Calculated properties

Q: What does r2SCAN+rVV10 give for Ti_W + H adatom pair in a suspended 2H-WS2 monolayer (remark: the same atoms are lower as another defect; not checked against measurements)?
A: The formation energy when neutral (from hcp Ti, H2 gas and bcc W) is -0.20 eV.

Q: What does rev-vdW-DF2 give for substitutional P on the S site in freestanding 2H-MoS2 monolayer (remark: not checked against measurements)?
A: The formation energy when neutral (from black P and α-S) is 2.02 eV.

Task: estimate the r2SCAN+rVV10 result for substitutional B on the Te site in freestanding 2H-MoTe2 monolayer (remark: a lower bound, as the guest's own compounds aren't counted; not checked against measurements).
Answer: neutral defect formation energy under Mo-rich conditions, with μ_B referenced to α-B 2.15 eV and neutral defect formation energy under Te-rich conditions, with μ_B referenced to α-B 2.48 eV

Task: estimate the r2SCAN+rVV10 result for Re_Mo + H adatom pair in a suspended 2H-MoSe2 monolayer (remark: the same atoms are lower as another defect; a lower bound, as the guest's own compounds aren't counted; not checked against measurements).
Answer: energy of formation of the charge-neutral defect in molybdenum-rich conditions, using hcp Re as the Re source and H2 gas as the H source 2.91 eV and energy of formation of the charge-neutral defect in selenium-rich conditions, using hcp Re as the Re source and H2 gas as the H source 0.87 eV

Q: What does rev-vdW-DF2 give for substitutional Ni on the Se site in freestanding 2H-WSe2 monolayer (remark: not checked against measurements)?
A: The formation energy when neutral (from fcc Ni and solid Se) is 3.02 eV.

Q: What does DFT-HSE06 give for I_Se in free-standing monolayer 1T-PtSe2 (remark: a hybrid suits the metal reservoir poorly; not checked against measurements)?
A: The neutral-defect formation energy with μ_I and μ_Se from solid I and solid Se is 1.11 eV.